First-principles data

compound	space group	case	method	remark	result
Mn4GaAlB4	Cmmm, #65	-1% biaxial strain parallel to (010)	PBEsol	-	maximum distance from Mn to its first-shell neighbors 2.166 angstrom; out-of-plane strain ε_⊥ for the (010) orientation 1.141 %
brannerite-type MnV2O6	C2/m, #12	-1% biaxial strain parallel to (010)	PBEsol	-	maximum distance from Mn to its first-shell neighbors 2.177 angstrom; out-of-plane strain ε_⊥ for the (010) orientation 0.650 %
MnCo7	Cmm2, #35	+2% uniaxial strain parallel to [100]	PBE	-	maximum distance from Mn to its first-shell neighbors 2.551 angstrom; mean transverse strain ε_trans -0.709 %
MnFe2CoNi8	C2/m, #12	+2% uniaxial strain parallel to [100]	PBE	-	maximum distance from Mn to its first-shell neighbors 2.548 angstrom; mean transverse strain ε_trans -0.502 %
Mn2FeCo	Pmm2, #25	-1% uniaxial strain parallel to [001]	PBE	doubtful	maximum distance from Mn to its first-shell neighbors 2.498 angstrom; mean transverse strain ε_trans 0.245 %
monoclinic MnSb2S4	C2/m	-0.75% biaxial strain in the (001) plane	r2SCAN+rVV10	-	maximum distance from Mn to its first-shell neighbors 2.603 angstrom; out-of-plane strain ε_⊥ for the (001) orientation 1.081 %
Mn2IrCu	Pmmm, #47	-1.2% uniaxial strain parallel to [100]	PBE	-	maximum distance from Mn to its first-shell neighbors 2.692 angstrom; mean transverse strain ε_trans 0.259 %
MnCoB2	Pmn21	+0.8% uniaxial strain along [100]	PBE	-	maximum distance from Mn to its first-shell neighbors 2.202 angstrom; mean transverse strain ε_trans -0.262 %